* model 3 of an O vacancy near the interface of SiO2 on polar 4H-SiC faces, 2.3 Å into the amorphous SiO2 from interface 2, the C face, (000-1), of 4H-SiC against SiO2, at a site bonded to 2 Si: r2SCAN (remark: one site in one model; one charge is only metastable; the same calculation in HSE06 missed its lab check) transition level above valence band of 4H-SiC (+2/+1) -0.32 eV, transition level above valence band of 4H-SiC (+2/0) -0.71 eV, transition level above valence band of 4H-SiC (+1/0) -1.11 eV